Computed values

Mg2Pd2Ga3 (space group C2/m), (001) surface, 6.2 Å film by r²SCAN => surface energy γ 1.40 J/m2
MoRu6Al5 (space group Immm), (001) surface, 12.7 Å film by vdW-DF3-opt2 => work function Φ 4.92 eV
lithium tellurate (space group P4122) by SOGGA => relative permittivity εr (electronic contribution, averaged over directions) 3.430, directionally averaged long-wavelength refractive index 1.852, ne − no 0.037
Ta6WMo (space group I4/mmm), (100) surface, 4.6 Å film by r²SCAN => average nearest-neighbor distance 2.642 Å, film thickness (nucleus to nucleus) 2.167 Å, shortest interatomic distance d_min 2.623 Å